First-principles data

Compound  System  Method  Remark  Quadrupole coupling eQVzz/h of ⁵⁵Mn [MHz]
GaN  complex formed by manganese replacing gallium and zinc replacing gallium, charge 0, spin 3/2, about Cs symmetry, nucleus: Mn with 4 N at 1.81 to 1.94 Å, part of the defect and with the most spin  DD-PBE0 on HSE06 geometries  not checked against measurements  72.1